Calculated properties

compound	case	functional	remark	result
an O vacancy with added N near the interface of amorphous Al2O3 on amorphous InGaZnO4	2.4 Å into the amorphous InGaZnO4 from interface 1	HSE06	one site in one model; a nearby site is lower; a lower state of another sort isn't counted; a lower structure may be missing; includes a wider rearrangement of the stack; not checked against measurements	binding energy (positive if bound) relative to a free N atom (charge +2 before and after) 2.73 eV
O-deficient site (V_O) with added N close to the a-SiO₂/a-InGaZnO₄ interface	6.4 Å deep in a-InGaZnO₄, measured from interface 1	HSE06	one site in one model; includes a wider rearrangement of the stack; not checked against measurements	binding energy (positive if bound) relative to a free N atom (charge +1 before and after) 3.84 eV